Computed values

compound	system	method	remark	result
the gas-phase ligand exchange RuCl4 + SiH(CH3)3 → RuHCl3 + SiCl(CH3)3	-	PBE0-D3(BJ)//ωB97X-D3(BJ)	not checked against measurements; a ground state's spin is unsure	activation enthalpy ΔH‡ at 298 K for the singlet pathway from isolated reactants 18.7 kJ/mol
protonolysis channel of the gas-phase RuF₅ + (CH₃)₂NNH₂ reaction leading to Ru(CH₃N(CH₃)NH)F₄ + HF	-	r2SCAN-D4//ωB97X-D3(BJ)	the same calculation in ωB97M-V missed its lab check on activation energies	quartet-path enthalpy barrier at 298 K measured from the separated reactants -142.5 kJ/mol
Ga(CH₃)₂Cl + HCl → Ga(CH₃)Cl₂ + CH₄ (gas-phase protonolysis)	-	PW6B95-D3(BJ)//ωB97X-D3(BJ)	the same calculation in ωB97M-V missed its lab check on activation energies	activation enthalpy ΔH‡ at 298 K for the singlet pathway from isolated reactants 37.0 kJ/mol
ligand redistribution SiF₄(g) + SiH₂Cl₂(g) → SiHF₃(g) + SiHCl₂F(g)	-	PBE0-D3(BJ)//ωB97X-D3(BJ)	not checked against measurements	activation enthalpy ΔH‡ at 298 K for the singlet pathway from isolated reactants 162.1 kJ/mol
Mo(OH)₂F₄ + H₂O → Mo(OH)₃F₃ + HF (gas-phase protonolysis)	-	r2SCAN-D4//ωB97X-D3(BJ)	the same calculation in ωB97M-V missed its lab check on activation energies	activation enthalpy ΔH‡ at 298 K for the singlet pathway from isolated reactants 32.5 kJ/mol
the gas-phase protolysis Al(CH3CH(CH3)O)(CH3)2 + PH3 → Al(CH3CH(CH3)O)(CH3)(PH2) + CH4	-	PBE0-D3(BJ)//ωB97X-D3(BJ)	the same calculation in ωB97M-V missed its lab check on activation energies	activation enthalpy ΔH‡ at 298 K for the singlet pathway from isolated reactants 77.9 kJ/mol
gas-phase conversion of Rh(acac)(cod) to RhH(CH₃O)(acac)(cod) via oxidative addition of CH₃OH	acac: acetylacetonate, cod: 1,5-cyclooctadiene	PBE0-D3(BJ)//ωB97X-D3(BJ)	the same calculation in ωB97M-V missed its lab check on activation energies	activation enthalpy ΔH‡ at 298 K for the singlet pathway from isolated reactants 159.9 kJ/mol
the gas-phase abstraction Al(CH3CH(CH3)O)(CH3)2 + O → Al(CH3C(CH3)O)(CH3)2 + OH	-	PW6B95-D3(BJ)//ωB97X-D3(BJ)	the same calculation in ωB97M-V missed its lab check on activation energies; the saddle lies below the separated products	enthalpy of activation at 298 K (triplet pathway, from separated reactants) -143.2 kJ/mol
Co(acac)2 + CH₃ → Co(CH₃C(O)CHC(CH₂)O)(acac) + CH₄ in the gas phase	acac: acetylacetonate	ωB97M-V//ωB97X-D3(BJ)	this method missed its lab check on activation energies	activation enthalpy at 298 K (from separated reactants, quintet path) 39.9 kJ/mol
gas-phase protolysis MoO2(acac)2 + (CH3)3CNH2 → MoO2((CH3)3CNH)(acac) + Hacac	Hacac: acetylacetone (enol), acac: acetylacetonate	PBE0-D3(BJ)//ωB97X-D3(BJ)	the same calculation in ωB97M-V missed its lab check on activation energies; the saddle lies below the separated products	activation enthalpy ΔH‡ at 298 K for the singlet pathway from isolated reactants 8.3 kJ/mol
gas-phase oxidative addition Ir(acac)(cod) + SiH₂Cl₂ → Ir(SiH₂Cl)(acac)(cod)Cl	acac: acetylacetonate, cod: 1,5-cyclooctadiene	PBE0-D3(BJ)//ωB97X-D3(BJ)	the same calculation in ωB97M-V missed its lab check on activation energies	activation enthalpy ΔH‡ at 298 K for the singlet pathway from isolated reactants 30.8 kJ/mol
gas-phase reaction Mo(MeCp)(CO)2(NO) + Si(NH2)4 → Mo(NHSi(NH2)3)(CO)2(NO) + MeCpH	second reactant: a molecular model of an amino group; surface modeled: silicon nitride; MeCpH: 1-methylcyclopentadiene	r2SCAN-D4//ωB97X-D3(BJ) (ωB97X-V for some structures)	not checked against measurements; the saddle lies below the separated products; another of the model's groups binds in the highest saddle, which may lie too low	activation enthalpy ΔH‡ at 298 K for the singlet pathway from isolated reactants 72.8 kJ/mol